Computed values

| compound | system | functional | remark | ΔEB(Ga 1s, initial state) with respect to the pristine-film Ga average [eV] | ΔEB(Ga 1s, initial state) with respect to the same site in the defect-free cell [eV] |
|---|---|---|---|---|---|
| amorphous InGaZnO4 of low density (5.53 g/cm³) | Ga atom (bonded to 4 O; 3.52 Å from the defect) at an O vacancy holding one H (charge -1; as H on metal; the missing O was bonded to 1 In, 1 Ga and 1 Zn; nearest metals Ga at 1.8 Å, Zn at 1.9 Å, In at 2.6 Å, Ga at 2.8 Å and Ga at 3.4 Å) | r2SCAN | not checked against measurements; a learned potential made the glass; metals trap two of the electrons, and in HSE06 such forms are almost never as stable as charge +1; without the cell's charged background, about 0.2 eV higher per unit of positive charge; with the core hole its sign may differ | 0.40 | 0.06 |